Computed values

| crystal | space group | case | functional | remark | static k value | experiment |
|---|---|---|---|---|---|---|
| Na₂SbTe₄Y | P2/m, No. 10 | - | DFT (PBEsol) | doubtful | 28.3 | - |
| SrSiO3 | P212121 | on the lattice of BaSiO3 | r2SCAN meta-GGA | - | 8.6 | unstrained SrSiO3 (C2/c): static permittivity = 7 (approximate value) |
| MgY4Se7 | Cm | +3% uniaxial strain along [010] | DFT (PBEsol) | doubtful | 21.1 | - |
| Al₂N₅PSi₂Sr₂ | P1, No. 1 | - | r2SCAN meta-GGA | - | 13.6 | - |
| ClINa₂ | I-42d, No. 122 | - | DFT (PBEsol) | - | 4.3 | - |
| La2TeSeO6F2 | P1 | - | DFT (PBEsol) | - | 9.3 | - |
| Ca₂Cl₅Rb | Immm, No. 71 | P = 1.5 GPa | DFT (PBEsol) | - | 7.6 | - |
| Ag₃NbSe₄ | P-43m, No. 215 | - | DFT (PBEsol) | - | 6.4 | - |
| Be₆OTe₅ | P31m, No. 157 | - | DFT (PBEsol) | - | 10.5 | - |
| wurtzite BN | - | +1.12% shear deformation between [1-100] and [11-20] | DFT (PBEsol) | - | 6.8 | unstrained BN (cubic): static permittivity = 7.1 (polycrystal, 298 K, hot-pressed compact of crystallites, infrared reflectivity oscillator analysis) |
| Bi₃O₄Se₂Y | Amm2, No. 38 | (001) plane strained biaxially by +1% | DFT (PBEsol) | - | 93.8 | - |
| CdN₁₂Zn | P1, No. 1 | - | r2SCAN meta-GGA | - | 5.7 | - |
| Ba₃CaTe₄ | Cmmm, No. 65 | (001) plane strained biaxially by -2% | r2SCAN meta-GGA | - | 12.2 | - |
| F₆PdTl₂ | Fm-3m, No. 225 | uniaxially strained by -1.5% along [110] | r2SCAN meta-GGA | - | 12.3 | - |
| CaGa2TiO6 | R3 | - | DFT (PBEsol) | - | 19.0 | - |
| ilmenite-type O₃TiZn | - | (0001) plane strained biaxially by +1.2% | SG4 | - | 27.5 | unstrained O3TiZn (R-3): static permittivity = 19 (microwave dielectric resonator) |
| AlScSe₃TeZn | P1, No. 1 | - | DFT (PBEsol) | - | 10.8 | - |
| ZrGeO4 | I41/a | +4.5% biaxial strain in the (001) plane, other dimensions held | r2SCAN meta-GGA | - | 21.9 | - |
| AgAlAsAuS₄ | P1, No. 1 | - | r2SCAN meta-GGA | - | 11.0 | - |
| CsHgRbTe | I-4m2, No. 119 | - | DFT (PBEsol) | - | 14.6 | - |
| CaHOAt | C2/m | - | r²SCAN+D3(BJ) | - | 8.0 | - |
| Na3TaSe4 | I-42m | - | DFT (PBEsol) | - | 6.7 | - |
| Br₄I₂Rb₂Te | C2/m, No. 12 | - | DFT (PBEsol) | - | 9.0 | - |
| Au₃NbSeTe₃ | R3m, No. 160 | - | DFT (PBEsol) | doubtful | 11.6 | - |
| NaS₂Y | R-3m, No. 166 | - | r2SCAN meta-GGA | - | 12.2 | - |
| CN₂OSr₂ | R-3m, No. 166 | - | DFT (PBEsol) | - | 12.1 | - |
| GeLa₄O₁₄Si₃ | Pm, No. 6 | same cell size and shape as Y₄Si₃GeO₁₄ | r2SCAN meta-GGA | - | 12.6 | - |
| BrLaO₂Pb | I4mm, No. 107 | (001) plane strained biaxially by +2% | r2SCAN meta-GGA | - | 21.2 | - |
| Mg5Se2Te3 | I-4m2 | - | r²SCAN+D4 | - | 7.1 | - |
| AlInS₅SeZn₃ | R3, No. 146 | - | r2SCAN meta-GGA | - | 8.8 | - |
| KO₂RbZn | I4mm, No. 107 | - | DFT (PBEsol) | - | 7.2 | - |
| Br₂I₄InRb₂Sc | P-1, No. 2 | - | r2SCAN meta-GGA | - | 13.3 | - |